Simulation summary

SiO₂/Si(001) stack (structure 4), Si dangling bond (backed by three Si, a centre of the Pb family) (charge 0; spin moment 1 μB; 1.3 Å into the Si from the interface; nearest its centre are Si at 0.0 Å, Si at 2.3 Å and Si at 2.3 Å) in a stack by PBEsol on HSE06 geometries (remark: atoms' shifts narrowly missed their lab check; one small model of the interface) -> initial-state Si 2p binding-energy shift caused by the defect (one atom 0.0 Å from the defect's centre) 0.28 eV, initial-state Si 2p binding-energy shift caused by the defect (mean over 3 atoms 2.3 Å from the defect's centre) 0.04 eV, initial-state O 1s binding-energy shift caused by the defect (one atom 3.2 Å from the defect's centre) 0.02 eV, initial-state O 1s binding-energy shift caused by the defect (one atom 3.3 Å from the defect's centre) 0.01 eV, initial-state O 1s binding-energy shift caused by the defect (one atom 3.4 Å from the defect's centre) 0.01 eV, initial-state O 1s binding-energy shift caused by the defect (one atom 3.7 Å from the defect's centre) 0.02 eV